Computed values

We ran r2SCAN+rVV10 on the (001) surface plane of tetragonal Ag2MgSiTe4 [I-42m, #121] and found that its surface energy γ is 0.34 J m-2.
When the (110) surface of Y3In2Ga3O12 [Ia-3d] is calculated with r2SCAN meta-GGA (remark: perhaps lowered by a distortion), the surface energy γ is 2.19 J m-2.
When La$_4$O$_4$Se$_3$(100) surface [Amm2] is calculated with r2SCAN meta-GGA, the surface energy γ is 0.84 J m-2.
We ran r2SCAN meta-GGA on Sc$_2$SeS$_2$(012) surface [Fddd] and found that its surface energy γ is 0.63 J m-2.
When Sr$_2$La$_2$MgZr$_3$O$_{12}$(010) surface [P1] is calculated with r2SCAN meta-GGA, the surface energy γ is 1.36 J m-2.
When NdNiGe$_2$(111) surface [Cmcm] (spin polarisation off) is calculated with r2SCAN meta-GGA, the surface energy γ is 1.23 J m-2.
When ordered AgGa$_{0.5}$Al$_{0.5}$SeS(20$\bar{1}$) surface [C2] is calculated with r2SCAN meta-GGA, the surface energy γ is 0.45 J m-2.
We ran r2SCAN meta-GGA on BaPbHf$_2$O$_6$(02$\bar{2}$1) surface [R3] and found that its surface energy γ is 1.26 J m-2.